At the ωB97M-V//ωB97X-D3(BJ) level, the gas-phase dissociative ionization e⁻ + TaMeCl3 → TaMeCl2 + Cl⁺ + 2 e⁻ (remark: not checked against measurements; a ground state's spin is unsure) shows a 0 K thermochemical threshold energy of 17.63 eV.

At the CCSD(T)//ωB97X-D3(BJ) level, electron-impact dissociative attachment of HfCl2(OH) gas forming HfCl(OH) and Cl⁻ (remark: not checked against measurements; the spin-orbit correction may lower a closed shell slightly too much) shows a 0 K thermochemical threshold energy of 1.47 eV.

According to CCSD(T)//ωB97X-D3(BJ), the gas-phase ion-pair formation e⁻ + IF7 → IF6⁺ + F⁻ + e⁻ (remark: not checked against measurements) has a 0 K thermochemical threshold energy of 8.52 eV.

According to r²SCAN-D4//ωB97X-D3(BJ), the gas-phase dissociative ionization e⁻ + GeMeF2 → GeF2⁺ + CH3 + 2 e⁻ (remark: not checked against measurements) has a 0 K thermochemical threshold energy of 12.39 eV.

At the ωB97M-V//ωB97X-D3(BJ) level, the C2F3⁻ + Cl dissociation channel of electron attachment to an isolated C2F3Cl molecule (parent molecule: chlorotrifluoroethylene) (remark: not checked against measurements) shows a 0 K thermochemical threshold energy of 1.80 eV.

At the ωB97M-V//ωB97X-D3(BJ) level, electron-impact dissociative attachment of MoFCl3 gas forming MoCl3 and F⁻ (remark: not checked against measurements) shows a 0 K thermochemical threshold energy of 1.24 eV.

At the ωB97M-V//ωB97X-D3(BJ) level, the gas-phase dissociative ionization e⁻ + BH2(OMe) → BH(OMe) + H⁺ + 2 e⁻ (remark: not checked against measurements) shows a 0 K thermochemical threshold energy of 17.93 eV.

According to CCSD(T)//ωB97X-D3(BJ), electron-impact dissociative attachment of MgBr2 gas forming MgBr and Br⁻ (remark: not checked against measurements) has a 0 K thermochemical threshold energy of 0.84 eV.